Simulation summary

According to r2SCAN, Hg3Zn5S8 [Pm] (+3% uniaxial strain along [010], other dimensions held) has a theoretical smallest direct gap of 1.170 eV. According to PBE+D3(BJ), a 2D sheet of CuAlI<sub>4</sub> (in-plane strain: +0.5%, biaxial) has an elastic strain energy of 0.208 meV/atom and a mean normal membrane stress (tension positive) of 0.235 N/m.